DFT results

With RPBE + transition-state theory with r²SCAN vibrations, we obtain for tetragonal LaSi2 (I41/amd, #141) (0.2 atomic percent excess lanthanum) (remark: the same calculation in r2SCAN missed its lab check on diffusion in compounds; leaves out a mechanism that could be faster; a lower path may exist) an activation energy for net-transport (non-tracer) diffusion of whole formula units along the c axis at 300 °C of 3.88 eV, a log10 of the mass-transport (not tracer) diffusion coefficient of whole formula units in cm²/s at 100 °C along the c axis of -50.4, a log10 of the mass-transport (not tracer) diffusion coefficient of whole formula units in cm²/s at 300 °C along the c axis of -32.1 and a log10 of the mass-transport (not tracer) diffusion coefficient of whole formula units in cm²/s at 400 °C along the c axis of -27.0.
Calculations on the gas-phase reaction SnCl3(O2CH) → SnCl3 + O2CH with a collision-limit estimate on ωB97M(2)//PBE0-D3(BJ) (remark: not checked against measurements) yield a log10 of an upper bound on the high-pressure rate constant in s⁻¹ at 200 °C of -20.7, a log10 of an upper bound on the high-pressure rate constant in s⁻¹ at 300 °C of -13.7 and a log10 of an upper bound on the high-pressure rate constant in s⁻¹ at 400 °C of -8.8.
With PBEsol + transition-state theory with r²SCAN vibrations, we obtain for CaSi2 (R-3m) (stoichiometric crystal) (remark: the same calculation in r2SCAN missed its lab check on diffusion in compounds; a lower path may exist) an Ea of the formula-unit net-transport diffusivity (not tracer) at 300 °C, ⊥ c of 2.18 eV, a log10[Df.u. (cm² s⁻¹)] for net mass transport, not tracer diffusion, at 100 °C, ⊥ c of -29.8, a log10[Df.u. (cm² s⁻¹)] for net mass transport, not tracer diffusion, at 300 °C, ⊥ c of -19.5 and a log10[Df.u. (cm² s⁻¹)] for net mass transport, not tracer diffusion, at 400 °C, ⊥ c of -16.6.
Calculations on Cu substituting for Al at the Σ11 (113)[1-10] symmetric tilt grain boundary in L12 Al3Sc (substituting for Al 1.4 Å from the boundary plane, one solute atom per 1.11 nm²) with DFT-r2SCAN (remark: not checked against measurements) yield a solute binding energy relative to a substitutional site in bulk Al3Sc, negative if bound of 0.11 eV.
Calculations on ZB ZnO containing 4.17% strontium (cation basis) (stress-free, Zn46Sr2O48 SQS supercell, one configuration) with DFT-PBEsol (remark: not checked against measurements) yield a lattice parameter a of 4.582 Å.
Calculations on the reaction [C4H9S]* + Hf(NMe2)4 → NMe2* + [C4H9S]Hf(NMe2)3 (Hf(NMe2)4 = tetrakis(dimethylamido)hafnium) at a full inhibitor layer of butanethiol (bound by BuSH → C4H9S* + H*; 0.7 per nm²) on dried a-SiO2 substrate with strained Si exposed at the surface and free OH at 1.4 groups/nm² (1.45 nm² supercell) with optB88-vdW//r²SCAN+rVV10 (remark: not checked against measurements; one patch of a glass that a learned potential made; the separated products may be too high; the slab has a lower form) yield a reaction energy to the fully separated products, referenced to the separated reactants of -0.12 eV.
With DFT-HSE06, we obtain for the point defect Pd_Si in zinc blende Si0.5Ge0.5 (F-43m, #216) (alloy with ordered site occupancies, energetically preferred defect structure taken separately for each charge) (remark: the same atoms are lower as another defect; the spin is unsure; not checked against measurements) a V_rel (q = 0) of 0.4 Å^3, a lowest (most negative or least positive) strain derivative of the formation energy among defect orientations, (001) biaxial tension, q = 0 of -81 meV/%, a maximum dE_f/dε over defect orientations for biaxial tensile strain in the (001) plane, charge state 0 of 155 meV/%, a lowest slope of formation energy vs. tensile strain among defect orientations, uniaxial stress along [110], charge 0 of -39 meV/% and a dE_f/dε for uniaxial stress ∥ [110] (ε > 0 in tension, q = 0, max. over orientations) of 75 meV/%.
With rev-vdW-DF2, we obtain for CH3CH2I* → CH2CH2I* + H* on Mo(110) precovered with 2.7 CH2CHCH2/nm² (surface cell area 1.12 nm²) (remark: this method missed its lab check on clean surfaces' barriers; the barrier may be too high, as the path starts above the reactants' lowest state; the saddle is mainly another motion than the bond's breaking; further bonds break past the saddle) a reaction barrier measured from the adsorbed reactant of 0.37 eV and an activation barrier for the back reaction starting from separately adsorbed products of 0.30 eV.
With r²SCAN+rVV10//rev-vdW-DF2, we obtain for RuH2(PF3)3* dissociation into RuH2(PF3)2* and PF3* on Ru(0001) (remark: the same calculation in rev-vdW-DF2 missed its lab check; an earlier saddle may be higher) a reaction barrier measured from the adsorbed reactant of 0.15 eV.
With DFT-r2SCAN, we obtain for an In atom (bonded to 4 O and 1 H; to 6 O without the defect; 2.00 Å from the defect) at an O vacancy holding two H (charge 0; as two H on metals; the missing O was bonded to 1 In and 2 Ga; nearest metals Ga at 1.9 Å, In at 2.4 Å, In at 3.1 Å, Ga at 3.3 Å and Ga at 3.4 Å) in amorphous In-Ga-O with In:Ga = 1:2 (remark: not checked against measurements; a learned potential made the glass; includes a lasting rearrangement of the glass; with the core hole its sign may differ) an initial-state contribution to the In 1s binding energy shift from the average over In atoms in the defect-free film of -0.23 eV and an initial-state In 1s core-level binding energy shift relative to the same atom in the defect-free structure of 0.06 eV.
With r²SCAN on r²SCAN+rVV10 geometries, we obtain for a surface Ti atom (bonded to 8 Si, and to Cl of the adsorbate; 0.1 Å above the adsorbate-free surface's top heavy atom; one of 2 alike) beside reacted SiH2Cl2 (split into SiH2 (on Si and Ti) and 2 × Cl (on Ti)) on pristine C54 TiSi2(001) (adsorbate coverage of 0.64 per nm²) (remark: the thin slab distorts; the surface is metastable, as it has a lower form; other products may be lower) a net Bader charge of the titanium atom in the ground state of 1.40 e, a final-state Bader charge of Ti, including the core-hole charge of 0.99 e and a peak-to-peak variation of the initial-state titanium 2p3/2 shift among like atoms of 0.10 eV.
With PBEsol (partly with r²SCAN force constants) + T-matrix and Boltzmann transport, we obtain for the point defect H_N in AlN (defects of charge +2 at 1×10²⁰ cm⁻³, no scattering by free electrons or holes, mean over crystal directions) (remark: the same calculation in r2SCAN missed its lab check on dopants that give free carriers; the defect's scattering is probably a little low) a lattice thermal conductivity reduction at room temperature of 53 % and a defect-induced thermal resistivity at room temperature of 3.6 m K/kW.
With PBEsol (partly with r²SCAN force constants) + T-matrix and Boltzmann transport, we obtain for the point defect Pt_Si in Si (charge state +1, 1 unpaired electron, free-carrier scattering neglected, defect concentration 1 × 10²⁰ cm⁻³) (remark: the same calculation in r2SCAN missed its lab check on dopants that give free carriers; leaves out scattering by the defect's spin or reorientation; rough, as its electronic state depends on the k-points) an average phonon-defect scattering rate at 1 THz due to force-constant changes only of 2.8 ns⁻¹, an average phonon-defect scattering rate at 1.5 THz due to force-constant changes only of 28 ns⁻¹, an average phonon-defect scattering rate at 2 THz due to force-constant changes only of 320 ns⁻¹, an average phonon-defect scattering rate at 3 THz due to force-constant changes only of 97 ns⁻¹, an average phonon-defect scattering rate at 4 THz due to force-constant changes only of 120 ns⁻¹ and an average phonon-defect scattering rate at 6 THz due to force-constant changes only of 100 ns⁻¹.
With DD-RSH-CAM, we obtain for the point defect F_i in cubic SrTiO3 (remark: a lower state may be missing; this method missed its lab check) an ε(+/−) − Ev of 2.77 eV and an Ec − ε(+/−) of 1.50 eV.
Calculations on N_O in a-InGaZnO4 (cooling rate 3 K/ps) (original local environment of the O site: 1 Ga at 1.85 Å, 2 Zn at 1.97 and 2.14 Å, 1 In at 2.21 Å) with HISS (remark: a learned potential made the glass; not checked against measurements, and a related check on crystals missed; one site in one model) yield an incorporation energy of ½N2 into the O vacancy (initial charge 0, final charge -1, Fermi energy at the CBM, negative if exothermic) of -0.74 eV and an incorporation energy of ½N2 into the O vacancy (initial charge +2, final charge -1, Fermi energy at the CBM, negative if exothermic) of -1.36 eV.
With CCSD(T)//ωB97X-D3(BJ), we obtain for the gas-phase dissociative ionization e⁻ + ZnCl(NEtMe) → Zn(NEtMe)⁺ + Cl + 2 e⁻ (remark: not checked against measurements) a thermochemical onset at 0 K of 11.99 eV.
Calculations on the Rh(hfac)(CO)2/(CH3)3CNH2 thermal ALD process for Rh on Rh(111) (doses: 10 Pa for 2 s then 100 Pa for 10 s, with 5 s purges, hfac: hexafluoroacetylacetonate) with a mean-field microkinetic model on RPBE//rev-vdW-DF2 (worse than guessing on published processes) (remark: this model missed its lab check; the model has no sink for the precursor's carbon, so any that stays limits growth; no growth of Rh; that may be false, as this functional puts deposition too far uphill) yield a net Rh gain per ALD cycle at a substrate temperature of 200 °C of 0.00 atoms/nm² and a net Rh gain per ALD cycle at a substrate temperature of 300 °C of 0.00 atoms/nm².
With RPA@PBEsol//r²SCAN+rVV10, we obtain for EtSH adsorbed on β-Si3N4(0001) with 6.0 OH and 6.0 NH per nm² (coverage 0.67 per nm², intact) (remark: not checked against measurements; the surface is metastable, as it has a lower form) an E_slab+ads − E_slab − E_ads,free of -0.37 eV.
Calculations on the gas-phase dissociative ionization e⁻ + SiF3(NEt2) → SiF3 + NEt2⁺ (rearranged) + 2 e⁻ with ωB97M-V//ωB97X-D3(BJ) (remark: not checked against measurements) yield a thermochemical onset at 0 K of 9.65 eV.
With HISS, we obtain for an O dangling bond (backed by two Al) with added H near the interface of amorphous Al2O3 on monolayer WSe2 (1.5 Å into the amorphous Al2O3 from interface 1) (remark: one site in one model; shallow levels aren't counted; a lower structure may be missing) a q (stable for all EF in the 1L-WSe2 gap) of 0.00 e.
With ωB97M-V on a saddle from the learned potential OrbMol-v2, we obtain for the vapor-phase conversion of RuOF4 and Si2H6 into RuH(O)F3 and SiH3SiH2F by exchange of ligands (remark: not checked against measurements; DFT didn't confirm this saddle) an electronic energy of the singlet transition state relative to the separated reactants of 24.5 kJ mol⁻¹.
With B2GP-PLYP-D3(BJ)//ωB97X-D3(BJ), we obtain for gaseous MoO(NH2)2⁻ (doublet, anion of: diamidooxomolybdenum) an electronic energy of the S = 3/2 state relative to the S = 1/2 state of 0.45 eV.
Calculations on a C atom (bonded to 2 F, and to O and Al of the surface) of intact adsorbed CF2 on amorphous Al2O3 with a surface OH density of 7.2 nm⁻² (adsorbate coverage of 0.90 per nm²) with r²SCAN+rVV10 (remark: one small patch, and a learned potential made the glass; the surface is metastable, as it has a lower form; at best metastable, as a reacted form is lower; a bond of the surface opens) yield a length of the shortest carbon–fluorine bond of 1.39 Å, a length of the longest carbon–fluorine bond of 1.40 Å, a bond length between adsorbate C and surface O of 1.37 Å, a bond length between adsorbate C and surface Al of 2.00 Å and a height above the topmost non-hydrogen atom of the adsorbate-free surface of -0.7 Å.
With r²SCAN+rVV10 with HSE06 band edges, we obtain for the point defect As_i in 2H-MoSe2 (growth conditions chosen to minimise the dopant's formation energy, As chemical potential 0 eV referenced to the element) (remark: a lower state may be missing; not checked against measurements) a formation energy E_f of the defect with charge +3 for a Fermi level at the top of the valence band of 3.14 eV, a formation energy E_f of the defect with charge +2 for a Fermi level at the top of the valence band of 3.22 eV, a formation energy E_f of the defect with charge +1 for a Fermi level at the top of the valence band of 3.63 eV, a formation energy E_f of the defect with charge 0 for a Fermi level at the top of the valence band of 4.12 eV, a formation energy E_f of the defect with charge -1 for a Fermi level at the top of the valence band of 4.41 eV and a formation energy E_f of the defect with charge -2 for a Fermi level at the top of the valence band of 6.63 eV.
With r²SCAN-D4//PBE0-D3(BJ), we obtain for the gas-phase reaction MoO2I → MoOI + O (remark: not checked against measurements) a heat of reaction, ΔH, at 298 K of 630.6 kJ mol⁻¹.
With LAK + Landauer transport, we obtain for the fcc Rh(111) / 4 atomic planes of fcc Al(111) / fcc Rh(111) junction (listed from the bottom up, strained by up to 3.2%, close-packed rows parallel, the two leads aligned) (remark: the same calculation in r2SCAN missed its lab check on sharp joins of pure metals; an idealized interface) a Sharvin-corrected specific resistance of 0.979 fΩ m², an average electron reflection coefficient of 68.3 % and a Landauer conductance per unit area of 0.6980 ×10¹⁵ S/m².
With DFT-r2SCAN, we obtain for the polar Pca2₁ phase of HfO2 with 12.5 cat.% Gd and compensating vacancies on 3.12% of O sites ((001) film with εxx = εyy = 0% in the film plane, one quasirandom Hf28Gd4O62 supercell, monodomain, index 1 for the long axis, index 3 for the polarization direction relative to fluorite) (remark: not checked against measurements) an out-of-plane d33,f of a substrate-clamped film of -2.15 pm/V.
With ωB97X-D3(BJ), we obtain for gaseous SnCl4(PMe3)⁻ (doublet, anion of: tetrachloro(trimethylphosphine)tin) a shortest center-to-ligand Sn-Cl distance of 2.506 Å, a largest Sn–Cl separation between centre and ligand of 2.552 Å, an internuclear separation R(Sn–P) of 2.571 Å, a smallest Cl–Sn–Cl bond angle of 89 deg, a largest Cl–Sn–Cl bond angle of 173 deg and a smallest Cl–Sn–P bond angle of 81 deg.
With r²SCAN-D4//rev-vdW-DF2, we obtain for solid Si3NH9 (SMILES [SiH3]N([SiH3])[SiH3]) (crystalline molecular solid, P-1 symmetry, primitive-cell Z = 2) (remark: the same calculation in rev-vdW-DF2 missed its lab check on differences between like compounds; melting and decomposition are ignored) a decadic logarithm of the saturation pressure p_sat in Pa at -100 °C of 0.5, a decadic logarithm of the saturation pressure p_sat in Pa at -50 °C of 3.8, a decadic logarithm of the saturation pressure p_sat in Pa at 0 °C of 5.8, a decadic logarithm of the saturation pressure p_sat in Pa at 25 °C of 6.6 and a sublimation point at 1 Torr of 195 K.
With HSE06 ΔSCF, we obtain for an O atom (bonded to 2 Ge at 1.81 to 1.84 Å and 1 Al at 2.07 Å; at the interface) in a stack of Al2O3 on Ge(001) (remark: atoms' shifts narrowly missed their lab check; one small model of the interface) a ΔBE(O 1s) vs. the amorphous Al2O3 interior mean of 0.06 eV.
With r²SCAN on HSE06 geometries, we obtain for a vacancy of Hf in HfZrO4 (Pc) (polar orthorhombic phase, Hf and Zr in alternate (001) planes, charge -3, spin 1/2, about C1 symmetry, nucleus: Zr with 7 O at 2.00 to 2.31 Å, 2.14 Å from the atom with the most spin) (remark: this charge is never the stable one) a ⁹¹Zr nuclear quadrupole coupling constant (NQCC) of 22.3 MHz and a ∫(ρ↑ − ρ↓) dV over the atom's Voronoi cell of -0.011 electrons.
With ωB97M-V/SMD//B3LYP-D4, we obtain for the aqueous cleavage of the Si-O bond of SiF2-O in the ring SiF2O(SiH2O)4 (a cluster model of SiO2) by water (3 further explicit waters, in pure water, associative path) (remark: this method missed its lab check) an electronic energy of the pre-reaction complex with respect to the separated reactants of -31.5 kJ mol⁻¹, a relative electronic energy of TS1 (Si–O bond forming, separated reactants = 0) of -22.0 kJ mol⁻¹, a ΔE_elec of the first intermediate (adduct) vs. separated reactants of -37.3 kJ mol⁻¹, an Eel(TS2, H transfer) − Eel(separated reactants) of -30.1 kJ mol⁻¹, an electronic energy of the second reaction intermediate (adduct) measured from the reactants at infinite separation of -36.1 kJ mol⁻¹ and a ΔEel of the H-transfer transition state TS3 vs. separated reactants of -14.2 kJ mol⁻¹.